First-principles data

We ran r²SCAN+rVV10 on rescaled r²SCAN geometries on C migration by the interstitial mechanism in Ti (P63/mmc) (remark: the same calculation in r2SCAN missed its lab check on diffusivities) and found that its activation energy for migration in the (001) plane neglecting zero-point energy is 1.99 eV and its diffusion barrier in the (001) plane with r2SCAN zero-point correction is 1.95 eV.

When Br migration by the interstitial mechanism in Ru (P63/mmc) is calculated with r2SCAN (remark: not checked against measurements; the small cell strains the interstitial, raising its energy; the small cell strains the saddle, raising its energy), the activation energy for migration in the (001) plane neglecting zero-point energy is 0.64 eV and the migration energy Em within the (001) plane including zero-point energy is 0.63 eV.

We ran r2SCAN on P migration by the interstitial mechanism in NiSi (Pnma) (at rest P takes a site of Ni and pushes that atom out) (remark: not checked against measurements; reaching this path from the most stable site may cost more) and found that its activation energy for migration in the (001) plane neglecting zero-point energy is 1.84 eV and its migration energy Em within the (001) plane including zero-point energy is 1.83 eV.